DFT results

C [Fd3̄m], struck C lattice atom, primary knock-on atom with 4 bonds to C, directed along [-1 0.19 0], 47° from head-on with a bonded neighbor, aimed 0.7 Å wide of the C atom 3.5 Å ahead, 184-atom system at 0 K / r2SCAN molecular dynamics / maximum kinetic energy of any atom other than the PKA at a recoil energy of 11.9 eV 1.3 eV / maximum kinetic energy of any atom other than the PKA at a recoil energy of 17.2 eV 2.2 eV / maximum kinetic energy of any atom other than the PKA at a recoil energy of 20.6 eV 3.9 eV / maximum kinetic energy of any atom other than the PKA at a recoil energy of 24.8 eV 4.1 eV / maximum kinetic energy of any atom other than the PKA at a recoil energy of 29.7 eV 4.2 eV / maximum kinetic energy of any atom other than the PKA at a recoil energy of 32.6 eV 4.4 eV
SiC [P6₃mc], struck C lattice atom, 4H structure, one of the nonequivalent lattice sites, 4-fold coordinated by Si, 192-atom simulation cell, T = 0 K, initial velocity along [-0.03 -0.97 1 0.8] at 57° to a nearest-neighbor direction, aimed 1.6 Å wide of the Si atom 4.1 Å ahead / r2SCAN molecular dynamics / maximum kinetic energy of any atom other than the PKA at a recoil energy of 11.9 eV 1.6 eV / maximum kinetic energy of any atom other than the PKA at a recoil energy of 14.3 eV 2.1 eV / maximum kinetic energy of any atom other than the PKA at a recoil energy of 17.2 eV 1.9 eV / maximum kinetic energy of any atom other than the PKA at a recoil energy of 20.6 eV 2.5 eV / maximum kinetic energy of any atom other than the PKA at a recoil energy of 22.6 eV 1.1 eV / maximum kinetic energy of any atom other than the PKA at a recoil energy of 24.8 eV 1.1 eV
Si₃N₄, struck N lattice atom, β-Si₃N₄ structure type, [0.03 -0.27 0.24 1] recoil from a site on a threefold rotation axis with 3-fold silicon coordination, directed 41° away from a bonded neighbour, nitrogen atom 2.7 Å ahead lying 0.9 Å off the initial line of flight, 182-atom supercell at 0 K / r2SCAN molecular dynamics / maximum kinetic energy of any atom other than the PKA at a recoil energy of 11.9 eV 1.5 eV / maximum kinetic energy of any atom other than the PKA at a recoil energy of 14.3 eV 2.9 eV / maximum kinetic energy of any atom other than the PKA at a recoil energy of 15.7 eV 1.9 eV / maximum kinetic energy of any atom other than the PKA at a recoil energy of 17.2 eV 2.0 eV